bare Cu(110) surface, ordered monolayer of the phosphonic acid C18H39O3P (R-PO(OH)2 → RPO3H* + ½ H2, R = octadecyl), 4.46 molecules/nm², 2 per cell by BEEF-vdW on rev-vdW-DF2 geometries (remark: not checked against measurements) -> work function of the bare surface 4.65 eV
Ru(CO)5 on Al-terminated RuAl(100) with 16.1 H atoms per nm² preadsorbed, slab area 1.61 × 10⁻¹⁴ cm² per cell by rev-vdW-DF2 -> q_Bader(ads) -3.86 e, change in surface work function after adsorption -0.19 eV, maximum harmonic vibrational wavenumber of the adsorbate 2066 1/cm
m-hafnium oxide, missing oxygen atom paired with a scandium dopant on a hafnium site, charge 0, spin 1/2, on the O site with 3 Hf at a mean 2.08 Å, about C1 symmetry, nucleus: Hf with 6 O at 2.03 to 2.22 Å, with the most spin by DFT-HSE06 (remark: hardly checked against measurements for such a metal; the orbital term is left out, and may be large; the isotropic part lacks core polarization) -> ¹⁷⁷Hf principal hyperfine coupling constant (smallest in magnitude) 159 MHz, ¹⁷⁷Hf HFC principal value Aii (second largest in magnitude) 164 MHz, ¹⁷⁷Hf HFC principal value Aii (greatest in magnitude) 202 MHz
a-GeS2, one CH4 molecule, at one cell's bottleneck, in a ring of 12 Ge and 12 S atoms, centred 2.61 Å from the nearest atom of the undisturbed glass, closest contact H to S 2.55 Å by r²SCAN+rVV10 (remark: a learned potential made the glass) -> length of the diffusive jump over the energy barrier 3.8 Å, largest net host-atom displacement for the hop across the barrier 0.3 Å, Em of that single hop from its higher-energy site (coarser settings) 0.32 eV, ΔE‡ for that one hop from the deeper to the shallower site (coarser settings) 0.39 eV
amorphous In-Ga-Zn-O (In:Ga:Zn = 2:1:1), O atom (bonded to 3 In; 3.67 Å from the defect) at two interstitial H from a split H2 (charge 0; as one H on metal and a hydroxyl; the metals nearest to either H are In at 1.7 Å, Zn at 2.5 Å, Ga at 2.6 Å, In at 2.6 Å and Ga at 3.0 Å) by HSE06 on r²SCAN geometries (remark: such values missed their lab check; a learned potential made the glass; the structure isn't a minimum in HSE06) -> ¹⁷O C_Q 5.98 MHz
aluminum nitride (AlN), hydrogen in an interstitial position paired with a calcium dopant on an aluminum site, charge +1, C1 symmetry, local vibrational mode: the highest of 3, mainly a stretch of N-H by RPBE at r²SCAN's lattice -> wave number within the harmonic approximation 3237 1/cm
m-zirconia, nitrogen dopant on an oxygen site paired with a carbon dopant on an oxygen site, charge +2, at a 3-fold site of O, C1 symmetry, local vibrational mode: the only one, mainly a stretch of N-C by HSE06 at r²SCAN's lattice (remark: its lab check passed, but had no case like this) -> wave number within the harmonic approximation 1790 1/cm
SiO2(101) (α-cristobalite, 4.9 single silanols/nm²), band of the bend of OH bonded to Si (the 2nd highest in wavenumber of 4 such; one mode per cell) at the reacting site after the step O-Ru(C5H5)* + HCOOH → O-Ru(O2CH)* + CpH (earlier: RuCp2 binds at O-H and loses Cp as CpH), computational cell 1.6 nm² in area by DFT-PBEsol (remark: not checked against measurements; the product may have lower forms) -> IR intensity per cell with the field normal to the surface 28 km/mol
surface step N2H4* + F* → NH2NH* + HF* on an Mo(321) slab carrying 10.8 preadsorbed F atoms per nm², slab area 1.11 × 10⁻¹⁴ cm² per cell by harmonic transition-state theory on optB88-vdW//rev-vdW-DF2 (remark: the same calculation in rev-vdW-DF2 missed its lab check on clean surfaces' barriers) -> lg(k_rev/s⁻¹) at 300 °C, site-normalised, unit coverages 7.6
adsorbed AlI on the Al-terminated ZrAl3(110) slab in the D0₂₃ structure by RPBE//rev-vdW-DF2 (remark: the same calculation in rev-vdW-DF2 missed its lab check on binding energies) -> adsorption free energy in the harmonic approximation at 200 °C and 10 Pa -0.47 eV, adsorption free energy in the harmonic approximation at 300 °C and 10 Pa -0.23 eV, adsorption free energy in the harmonic approximation at 400 °C and 10 Pa 0.01 eV
silicon (Si), indium at a substitutional site paired with gallium at a substitutional site, net magnetization 1 μB (q = -1), 0 μB (q = -2) by DD-r²SCAN (remark: the pair isn't bound at some charges; such values missed their lab check) -> Franck–Condon shift dFC in charge state -1, from the geometry of charge state -2 0.17 eV, Huang-Rhys parameter for charge state -1, from the relaxed geometry of charge state -2 7.3, 1D effective phonon energy ħΩ, charge -1, -1/-2 CCD 23 meV, Franck–Condon shift dFC in charge state -2, from the geometry of charge state -1 0.17 eV, Huang-Rhys parameter for charge state -2, from the relaxed geometry of charge state -1 6.8, 1D effective phonon energy ħΩ, charge -2, -1/-2 CCD 26 meV
TaN (space group P-62m), O migration by the interstitial mechanism, on the way O takes a site of N and pushes that atom out, in the fastest direction, within the (001) plane, under 1 bar each of H2O and H2, as if the solution stayed dilute and no compound formed by PBEsol + harmonic transition-state theory on rescaled r²SCAN geometries and vibrations (remark: not checked against measurements; a lower path may have been missed) -> log₁₀ of the permeability Φ (atoms m⁻¹ s⁻¹) at 100 °C -47.0, log₁₀ of the permeability Φ (atoms m⁻¹ s⁻¹) at 400 °C -16.6, log₁₀ of the permeability Φ (atoms m⁻¹ s⁻¹) at 800 °C -2.4
amorphous Ga2O3, Ga atom (bonded to 5 O at 1.86 to 2.01 Å), defect-free quenched configuration #7 by DFT-r2SCAN (remark: such values missed their lab check; a learned potential made the glass) -> ⁷¹Ga quadrupole coupling constant (C_Q) -6.6 MHz, quadrupole asymmetry parameter η 0.56
CdTe (space group F-43m), in tension along [211], other stresses relaxed by HSE06 on r²SCAN geometries (remark: the same calculation in r2SCAN missed its lab check) -> theoretical tensile strength (estimated at the strain of the r2SCAN stress peak) 6.17 GPa
gallium nitride (GaN), missing gallium atom paired with a sulfur dopant on a nitrogen site, charge +1, spin 3/2, about C3v symmetry, nucleus: N with 4 Ga at 1.94 to 1.96 Å, 2.98 Å from the atom with the most spin, mean of 6 alike by DFT-HSE06 (remark: the ground state is unsure) -> ¹⁴N Fermi contact hyperfine constant 1.36 MHz, ¹⁴N anisotropic hyperfine constant b (A∥ = a + 2b) 0.70 MHz, e²Qq/h (¹⁴N) -0.07 MHz, net unpaired spin inside the atomic Voronoi polyhedron 0.035 electrons, atomic s spin population ρs (PAW sphere) 0.002 electrons, p-orbital spin population in the atom's PAW sphere 0.026 electrons
ordered Ga0.25Al0.75P (space group P-43m), carbon dopant on a gallium site, alloy with ordered site occupancies by G₀W₀@r²SCAN + r²SCAN relaxation energies (remark: a charge may not be stable; not converged with the cell's size; not checked against measurements) -> (+1/0) CTL above the VBM 1.87 eV, acceptor ionization energy (0/-1) 1.90 eV